Computed values

* gas-phase reaction GeH3(OEt) → GeH3(OH) + C2H4: CCSD(T)//PBE0-D3(BJ) (remark: not checked against measurements) enthalpy of activation at 298 K (one step) 265.4 kJ/mol
* the gas-phase reaction MoOF3 + SiH4 → Mo(O)HF2 + SiH3F: ωB97M-V//PBE0-D3(BJ) (remark: not checked against measurements) enthalpy of activation, ΔH‡, at T = 298 K for a single step, with separated reactants as the zero of enthalpy 15.7 kJ/mol, Δ‡G (one step, 298 K, 1 bar, from separated reactants) 63 kJ/mol, Δ‡G (one step, 500 K, 1 bar, from separated reactants) 96 kJ/mol, Δ‡G (one step, 700 K, 1 bar, from separated reactants) 127 kJ/mol
* gas-phase abstraction Pt(CH3)2(cod) + H → Pt(CH2)(CH3)(cod) + H2, cod: 1,5-cyclooctadiene: PBE0-D3(BJ)//ωB97X-D3(BJ) (remark: the same calculation in ωB97M-V missed its lab check on activation energies) enthalpy barrier at 298 K with respect to the free reactants on the doublet potential energy surface 9.0 kJ/mol
* gas-phase ligand exchange SiH3N(CH3)2 + Zn(C2H5)2 → SiH3CH2CH3 + Zn(N(CH3)2)(C2H5): PW6B95-D3(BJ)//ωB97X-D3(BJ) (remark: not checked against measurements) enthalpic barrier at 298 K from infinitely separated reactants along the singlet reaction path 61.3 kJ/mol
* the gas-phase reaction Ga(iPr)3 + HF → Ga(iPr)2F + C3H8: ωB97M(2)//PBE0-D3(BJ) (remark: not checked against measurements; the barrier from the reactants' complex may be much higher) enthalpy of activation, ΔH‡, at T = 298 K for a single step, with separated reactants as the zero of enthalpy 12.5 kJ/mol
* gas-phase oxidative addition WCp2 + NH3 → WH(NH2)Cp2: PBE0-D3(BJ)//ωB97X-D3(BJ) (remark: the same calculation in ωB97M-V missed its lab check on activation energies; strong spin-orbit coupling is left out) activation enthalpy ΔH‡ at 298 K for the triplet pathway from isolated reactants 138.2 kJ/mol
* the gas-phase reaction SiEtCl3 → SiHCl3 + C2H4: PBE0-D3(BJ) (remark: not checked against measurements) enthalpy of activation at 298 K (one step) 343.3 kJ/mol, molar entropy of activation for one step at 298 K and 1 bar -12 J/(mol K)
* NbF<sub>5</sub> + SiHCl<sub>3</sub> → Nb(SiCl<sub>3</sub>)F<sub>4</sub> + HF (silylation, gas phase): PW6B95-D3(BJ)//ωB97X-D3(BJ) (remark: not checked against measurements) enthalpic barrier at 298 K from infinitely separated reactants along the singlet reaction path 159.2 kJ/mol
* gas-phase reaction W(OMe)6 + H2O → W(OH)(OMe)5 + MeOH: CCSD(T)//PBE0-D3(BJ) (remark: not checked against measurements; the barrier from the reactants' complex may be much higher) enthalpy of activation, ΔH‡, at T = 298 K for a single step, with separated reactants as the zero of enthalpy 59.7 kJ/mol
* the gas-phase reaction CH3C(O)OH + Si(OH)3(Si(OH)3) → SiH(OH)3 + Si(OH)3(OC(O)(CH3)), second reactant: a molecular model of an oxygen vacancy, which is an Si-Si bond; surface modeled: silica: PW6B95-D3(BJ)//ωB97X-D3(BJ) (remark: not checked against measurements) enthalpic barrier at 298 K from infinitely separated reactants along the singlet reaction path 105.1 kJ/mol
* gas-phase reaction Ta(NtBu)(NMe2)3 + H2O → Ta(NtBu)(NMe2)2(OH) + HNMe2: CCSD(T)//PBE0-D3(BJ) (remark: not checked against measurements; the reactants first form a complex; the barrier from the reactants' complex may be much higher) enthalpy of activation, ΔH‡, at T = 298 K for a single step, with separated reactants as the zero of enthalpy -10.1 kJ/mol
* gas-phase protolysis Pt(acac)2 + HCl → Pt(acac)Cl + Hacac, Hacac: acetylacetone (enol), acac: acetylacetonate: PBE0-D3(BJ)//ωB97X-D3(BJ) (remark: the same calculation in ωB97M-V missed its lab check on activation energies; the saddle lies below the separated products) enthalpic barrier at 298 K from infinitely separated reactants along the singlet reaction path 101.1 kJ/mol
* gas-phase reaction SiMe3(NHiPr) → SiHMe3 + HN=CMe2: CCSD(T)//PBE0-D3(BJ) (remark: not checked against measurements) enthalpy of activation at 298 K (one step) 317.4 kJ/mol
* the gas-phase reaction Te(OtBu)2 + H2O → Te(OH)(OtBu) + tBuOH: CCSD(T)//ωB97M-V (remark: not checked against measurements; the barrier from the reactants' complex may be much higher) enthalpy of activation, ΔH‡, at T = 298 K for a single step, with separated reactants as the zero of enthalpy 64.0 kJ/mol
* the gas-phase reaction Co(MeCp)2 + HF → Co(MeCp)F + MeCpH: r2SCAN-D4//PBE0-D3(BJ) (remark: not checked against measurements; the saddle lies below the separated products; a ground state's spin is unsure; the products need a change of spin; the barrier from the reactants' complex may be much higher) enthalpy of activation, ΔH‡, at T = 298 K for a single step, with separated reactants as the zero of enthalpy 67.2 kJ/mol
* gas-phase reaction In(OEt) → InH + MeCHO: r2SCAN-D4//ωB97M-V (remark: not checked against measurements; the saddle lies below the separated products) enthalpy of activation at 298 K (one step) 120.4 kJ/mol
* gas-phase reaction Al(N(CH3)2)(CH3)2 → AlH(CH3)2 + CH3NCH2: rev-vdW-DF2//PBE0-D3(BJ) (remark: the same calculation in ωB97M-V missed its lab check on main-group barriers; the saddle lies below the separated products) activation enthalpy at 298 K (one step) 141.1 kJ/mol
* the gas-phase reaction CH3OH → HCHO + H2: ωB97M-V//PBE0-D3(BJ) (remark: this method missed its lab check on main-group barriers) activation enthalpy at 298 K (one step) 374.1 kJ/mol
* the gas-phase ligand exchange MoO2Cl2 + SiH2Cl2 → MoH(O)2Cl + SiHCl3: ωB97M-V//ωB97X-D3(BJ) (remark: not checked against measurements) enthalpic barrier at 298 K from infinitely separated reactants along the singlet reaction path 102.5 kJ/mol
* gas-phase protolysis NiCp2 + N2H4 → Ni(NH2NH)Cp + CpH: PW6B95-D3(BJ)//ωB97X-D3(BJ) (remark: the same calculation in ωB97M-V missed its lab check on activation energies) activation enthalpy ΔH‡ at 298 K for the triplet pathway from isolated reactants 138.4 kJ/mol
* the gas-phase reaction Al(N(CH3)2)2(iPr-amd) → Al(CH3CH(CH2)NC(CH3)NCH(CH3)CH3)(N(CH3)2) + HN(CH3)2, iPr-amd: N,N'-diisopropylacetamidinate: r2SCAN+rVV10//PBE0-D3(BJ) (remark: the same calculation in ωB97M-V missed its lab check on main-group barriers; the saddle lies below the separated products) activation enthalpy at 298 K (one step) 202.8 kJ/mol
* gas-phase reaction Si(NMe2)3(OEt) → Si(NMe2)3(OH) + C2H4: CCSD(T)//PBE0-D3(BJ) (remark: not checked against measurements) enthalpy of activation at 298 K (one step) 271.0 kJ/mol
* the gas-phase reaction GeH3(NHMe) → GeH4 + HN=CH2: ωB97M-V//PBE0-D3(BJ) (remark: not checked against measurements) enthalpy of activation at 298 K (one step) 343.9 kJ/mol, ΔG‡ (298 K, 1 bar), one step 347 kJ/mol, ΔG‡ (500 K, 1 bar), one step 348 kJ/mol, ΔG‡ (700 K, 1 bar), one step 349 kJ/mol
* gas-phase insertion NbH3Cp2 + SiH2 → NbH2(SiH3)Cp2: PBE0-D3(BJ)//ωB97X-D3(BJ) (remark: the same calculation in ωB97M-V missed its lab check on activation energies) enthalpic barrier at 298 K from infinitely separated reactants along the singlet reaction path -121.3 kJ/mol